{"compound": "Ag2 S3 Sn1 Te1 Zn1", "space_group": "Cm", "system": "Cm order with 50% unlike pairs", "method": "MS-PBEl", "remark": "doubtful: it includes the strain energy of another functional's geometry", "energy measured from that of the Cm ordering with an unlike-pair fraction of 100% [meV per atom]": 35.01}